rearranged form of amorphous SiO2 with OH, recoil ejection of O from the surface, O atom 1.59 Å below the topmost atom, with 2 O-Si bonds to the surface, 12.58 eV recoil along the outward surface normal, 1.45 nm² cell, 0 K, single trajectory by r2SCAN molecular dynamics (remark: a learned potential made the glass) -> kinetic energy of the oxygen atom's motion normal to the surface at 4.5 fs into the trajectory 10.48 eV, kinetic energy of the oxygen atom's motion normal to the surface at 9.73 fs into the trajectory 6.64 eV, kinetic energy of the oxygen atom's motion normal to the surface at 15.32 fs into the trajectory 3.99 eV, kinetic energy of the oxygen atom's motion normal to the surface at 23.79 fs into the trajectory 2.69 eV, kinetic energy of the oxygen atom's motion normal to the surface at 32.79 fs into the trajectory 1.98 eV, kinetic energy of the oxygen atom's motion normal to the surface at 44.79 fs into the trajectory 1.54 eV
bare monoclinic ZrO2(-111), recoil ejection of O from the surface, kick along the outward normal to the O atom, which has 3 O-Zr bonds to the surface and lies 0.45 Å below the highest atom, 1.33 nm² cell at 0 K, one trajectory after a recoil of 10.53 eV by r2SCAN molecular dynamics -> kinetic energy of the oxygen atom's motion normal to the surface at 4.86 fs into the trajectory 9.39 eV, kinetic energy of the oxygen atom's motion normal to the surface at 10.25 fs into the trajectory 6.78 eV, kinetic energy of the oxygen atom's motion normal to the surface at 15.64 fs into the trajectory 4.45 eV, kinetic energy of the oxygen atom's motion normal to the surface at 23.83 fs into the trajectory 2.81 eV, kinetic energy of the oxygen atom's motion normal to the surface at 33.71 fs into the trajectory 2.02 eV, kinetic energy of the oxygen atom's motion normal to the surface at 43.21 fs into the trajectory 1.54 eV
fluorinated monoclinic HfO2(001), with 7.6 bridging F per nm², recoil ejection of O from the surface, kick along the outward normal to the O atom, which has 3 O-Hf bonds to the surface and lies 1.71 Å below the highest atom, 1.06 nm² cell at 0 K, one trajectory after a recoil of 12.16 eV by r2SCAN molecular dynamics -> kinetic energy of the oxygen atom's motion normal to the surface at 45.47 fs into the trajectory 1.58 eV, kinetic energy of the oxygen atom's motion normal to the surface at 58.73 fs into the trajectory 1.05 eV, kinetic energy of the oxygen atom's motion normal to the surface at 74.39 fs into the trajectory 0.77 eV